{"compound": "Na₆P₄O₁₀·4H₂O", "space_group": "P1̄", "method": "HSE06", "optical permittivity ε_opt": 2.37, "refraction index": 1.54, "birefringence δ": 0.090, "below-bandgap Fresnel reflectance": 0.045, "optical polarizability [Å³ per formula unit]": 26.8}
{"compound": "CuNb(PO4)2", "space_group": "P21/m", "system": "at 300 K", "method": "r²SCAN", "κ_lat (a axis) [W/m-K]": 3.3, "κ_ph ∥ b [W/m-K]": 4.1, "lattice thermal conductivity along [001] [W/m-K]": 3.1}
{"compound": "SrV₂TeO₈", "space_group": "C2/m", "method": "r²SCAN", "remark": "has imaginary modes; without LO-TO splitting", "highest phonon wavenumber at q = 0 (without LO–TO splitting) [1/cm]": 966}
{"compound": "ZnInAlSe₄", "space_group": "I4̄", "method": "r2SCAN+rVV10", "calculated smallest valence-to-conduction band separation at the same k-point [eV]": 1.97}